WMoS3Se, sheet | GGA-PBEsol (remark: doubtful) | ionisation energy: 5.89 eV
InS, sheet, -0.8% uniaxial strain in its plane, at right angles to a shortest lattice vector | PBEsol+D3(BJ) | ionisation energy: 6.27 eV